Simulation summary

r2SCAN's bands with HSE06's correction to the gap (with spin-orbit coupling) predicts that AlInO₃ [P6₃/mmc, no. 194] (temperature: 300, carriers: electrons, doping: 19) has a bandgap calculated with spin–orbit coupling (SOC) of 4.06 eV.
HSE06+D3 predicts that PtSeO₃ [C2/m, no. 12] has a bandgap calculated with spin–orbit coupling (SOC) of 2.40 eV and an energy relative to competing phases of 67 meV per atom.
r2SCANh predicts that SnAl₈In₈Cu₁₆S₃₁ [P1, no. 1] has a bandgap calculated with spin–orbit coupling (SOC) of 0.86 eV, a density ρ of 4.23 g/cm³ and an energy relative to competing phases of 43 meV per atom.
r2SCANh predicts that BiRhHf15Ti7O48 [Cmm2] has a bandgap calculated with spin–orbit coupling (SOC) of 1.75 eV, a density ρ of 7.99 g/cm³ and an energy relative to competing phases of 67 meV per atom.
r2SCANh gives Nb₇Ta₈BiO₄₀ [Cm, no. 8] a bandgap calculated with spin–orbit coupling (SOC) of 3.49 eV, a density ρ of 4.89 g/cm³ and an energy relative to competing phases of 121 meV per atom.
HSE06 predicts that PtPdCd₂Sm₄O₁₂ [R3, no. 146] (remark: 4f levels left out) has a bandgap calculated with spin–orbit coupling (SOC) of 2.70 eV.
HSE06 predicts that Ge₁₂Si₁₂O₄₇Se [P1, no. 1] has a bandgap calculated with spin–orbit coupling (SOC) of 4.36 eV.
HSE06 predicts that Ba5TaMo4O9F21 [P1] has a bandgap calculated with spin–orbit coupling (SOC) of 4.99 eV.
r2SCANh gives SnZn₇Cu₁₆Ge₈S₃₂ [P4̄, no. 81] a bandgap calculated with spin–orbit coupling (SOC) of 1.28 eV, a density ρ of 4.39 g/cm³ and an energy relative to competing phases of 23 meV per atom.
r2SCAN+U+rVV10 gives Mn13Ge2I24 [P-3] a bandgap calculated with spin–orbit coupling (SOC) of 1.34 eV.
r2SCANh predicts that Sn₁₅Zn₁₆TeO₄₈ [P1, no. 1] has a bandgap calculated with spin–orbit coupling (SOC) of 1.68 eV, a density ρ of 6.89 g/cm³ and an energy relative to competing phases of 50 meV per atom.
HSE06 gives Sn₈Zn₈Mg₈Ge₈AsN₃₁ [P1, no. 1] a bandgap calculated with spin–orbit coupling (SOC) of 2.04 eV.
B3LYP predicts that Sn₁₆Ca₁₅TeO₄₈ [P1, no. 1] has a bandgap calculated with spin–orbit coupling (SOC) of 2.63 eV, a density ρ of 5.09 g/cm³ and an energy relative to competing phases of 42 meV per atom.
r2SCANh predicts that Sn₆RhGa₁₆SbO₄₀ [P1, no. 1] has a bandgap calculated with spin–orbit coupling (SOC) of 2.30 eV, a density ρ of 5.92 g/cm³ and an energy relative to competing phases of 88 meV per atom.
HSE06+D3 gives In₁₁AuSi₁₂Se₃₆ [P1, no. 1] a bandgap calculated with spin–orbit coupling (SOC) of 0.99 eV, a density ρ of 5.45 g/cm³ and an energy relative to competing phases of 21 meV per atom.
HSE06 gives V₈Bi₇SrO₃₂ [P1, no. 1] a bandgap calculated with spin–orbit coupling (SOC) of 1.19 eV.